Compound & Space group & Method & Remark & Result \\
\hline
Pd$_{7}$Ge$_{2}$Bi & No. 139 & r²SCAN & - & single-crystal elastic constant C11 193 GPa; single-crystal elastic constant C12 139 GPa; single-crystal elastic constant C13 115 GPa; single-crystal elastic constant C33 197 GPa; single-crystal elastic constant C44 39.6 GPa; single-crystal elastic constant C66 67.8 GPa \\
Sr$_{2}$Zn$_{2}$GeSi & No. 187 & r²SCAN & - & single-crystal elastic constant C11 134 GPa; single-crystal elastic constant C12 20.8 GPa; single-crystal elastic constant C13 27.3 GPa; single-crystal elastic constant C33 74.7 GPa; single-crystal elastic constant C44 37.0 GPa \\
Nd$_{4}$MnOSe$_{6}$ & No. 186 & r²SCAN & - & single-crystal elastic constant C11 111 GPa; single-crystal elastic constant C12 55.1 GPa; single-crystal elastic constant C13 45.7 GPa; single-crystal elastic constant C33 129 GPa; single-crystal elastic constant C44 28.0 GPa \\
C$_{6}$H$_{9}$IS$_{3}$ & No. 2 & r²SCAN+rVV10 & - & single-crystal elastic constant C11 16.4 GPa; single-crystal elastic constant C12 10.0 GPa; single-crystal elastic constant C13 9.3 GPa; single-crystal elastic constant C22 12.4 GPa; single-crystal elastic constant C23 6.9 GPa; single-crystal elastic constant C33 21.0 GPa \\
CrSn2Se4 & Pbam & r²SCAN & - & single-crystal elastic constant C11 35.6 GPa; single-crystal elastic constant C12 6.9 GPa; single-crystal elastic constant C13 20.1 GPa; single-crystal elastic constant C22 19.6 GPa; single-crystal elastic constant C23 8.9 GPa; single-crystal elastic constant C33 80.1 GPa \\
C12H14N2O3 & P-1 & r²SCAN+rVV10 & - & single-crystal elastic constant C45 -1.8 GPa; single-crystal elastic constant C46 3.4 GPa; single-crystal elastic constant C56 -0.7 GPa \\
Ca$_{2}$RhPtP$_{2}$ & No. 26 & r²SCAN & - & single-crystal elastic constant C11 114 GPa; single-crystal elastic constant C12 61.8 GPa; single-crystal elastic constant C13 52.2 GPa; single-crystal elastic constant C22 236 GPa; single-crystal elastic constant C23 92.3 GPa; single-crystal elastic constant C33 201 GPa \\
NiCo$_{2}$Te$_{4}$ & No. 12 & r²SCAN & - & single-crystal elastic constant C46 -2.6 GPa \\
La$_{4}$RuPd$_{2}$ & No. 12 & r²SCAN & - & single-crystal elastic constant C46 -0.9 GPa \\
Li$_{3}$Nb$_{4}$O$_{12}$ & No. 1 & r²SCAN & - & single-crystal elastic constant C24 10.6 GPa; single-crystal elastic constant C25 0.2 GPa; single-crystal elastic constant C26 7.2 GPa; single-crystal elastic constant C34 3.0 GPa; single-crystal elastic constant C35 3.3 GPa; single-crystal elastic constant C36 -4.0 GPa \\
Ba$_{2}$Mg$_{3}$F$_{10}$ & No. 12 & r²SCAN & - & single-crystal elastic constant C46 3.1 GPa \\
La$_{2}$CuS$_{4}$ & No. 11 & r²SCAN & - & single-crystal elastic constant C11 112 GPa; single-crystal elastic constant C12 46.2 GPa; single-crystal elastic constant C13 49.3 GPa; single-crystal elastic constant C22 115 GPa; single-crystal elastic constant C23 42.5 GPa; single-crystal elastic constant C33 139 GPa \\
Bi6TeO12 & R-3 & r²SCAN & - & single-crystal elastic constant C11 97.1 GPa; single-crystal elastic constant C12 43.8 GPa; single-crystal elastic constant C13 44.8 GPa; single-crystal elastic constant C33 203 GPa; single-crystal elastic constant C44 24.6 GPa; single-crystal elastic constant C14 14.0 GPa \\
La$_{2}$Pt$_{4}$B & No. 11 & r²SCAN & elastically unstable & single-crystal elastic constant C44 -4.2 GPa; single-crystal elastic constant C55 31.6 GPa; single-crystal elastic constant C66 15.2 GPa; single-crystal elastic constant C15 4.9 GPa; single-crystal elastic constant C25 -11.8 GPa; single-crystal elastic constant C35 10.5 GPa \\
Sc$_{2}$NTe & No. 166 & r²SCAN & - & single-crystal elastic constant C11 197 GPa; single-crystal elastic constant C12 65.2 GPa; single-crystal elastic constant C13 74.7 GPa; single-crystal elastic constant C33 217 GPa; single-crystal elastic constant C44 75.0 GPa; single-crystal elastic constant C14 4.8 GPa \\
CoMnO$_{4}$ & No. 15 & r²SCAN+U & - & single-crystal elastic constant C44 85.2 GPa; single-crystal elastic constant C55 87.9 GPa; single-crystal elastic constant C66 94.3 GPa; single-crystal elastic constant C15 2.2 GPa; single-crystal elastic constant C25 0.4 GPa; single-crystal elastic constant C35 1.2 GPa \\